Simulation summary

Y2AcS4 [Cmcm]
functional: GGA-PBEsol
shear modulus of elasticity: 37 GPa
Young's modulus of elasticity: 96 GPa